| Formula | Symmetry | Theory | Lowest zone-center optical phonon frequency (negative if imaginary) [1/cm] |
|---|---|---|---|
| ordered Ba0.5Sr0.5Cd | R3m, #160 | MACE-MPA-0 (machine-learned potential) | 56.79 |